Computed values

Calculations on a Zn atom (bonded to 5 O; to 4 O without the defect; 4.00 Å from the defect) at interstitial H (charge -1; as H on metal; nearest metals Zn at 1.8 Å, In at 2.0 Å, Ga at 2.8 Å, Ga at 3.1 Å and In at 3.2 Å) in non-crystalline InGaZnO₄ with HSE06 on r2SCAN geometries (remark: such values missed their lab check; a learned potential made the glass; usually not the lowest form at this charge) yield a quadrupole coupling C_Q of ⁶⁷Zn of -22.8 MHz.
With r2SCAN meta-GGA, we obtain for a Zn atom (bonded to 4 O at 1.92 to 1.98 Å) in amorphous mixed oxide of indium, gallium and zinc in the atomic proportions 2:1:3 (quenched structure 2, no defects) (remark: such values missed their lab check; a learned potential made the glass) a quadrupole coupling C_Q of ⁶⁷Zn of -11.4 MHz and a field-gradient asymmetry η of 0.62.